First-principles data

DFT-r2SCAN predicts that Zr3N4 (space group R-3m) (remark: without LO-TO splitting) has a highest phonon wavenumber at q = 0 (without LO–TO splitting) of 683 cm-1.